First-principles data

At the r²SCAN+rVV10 shifted to the HSE06 gap level, C₃H₁₁AlOSi [C2/c] shows an index of refraction along b at a wavelength of 589 nm of 1.56, an index of refraction at 589 nm approximately perpendicular to the bc-plane of 1.56 and a refractive index at 589 nm at 4° to the c axis of 1.58.

According to DFT-r2SCAN, beta-RbSiH₃ has an average Bader charge of Rb of 0.83 e, an average Bader charge of Si of 1.36 e and an average Bader charge of H of -0.73 e.